First-principles data

The (10-10) surface plane of hexagonal Ir<sub>3</sub>Y<sub>2</sub>Zr in P6<sub>3</sub>/mmc (9.8 Å thin film) was studied in r²SCAN, where its surface formation energy equals 1.86 J m-2.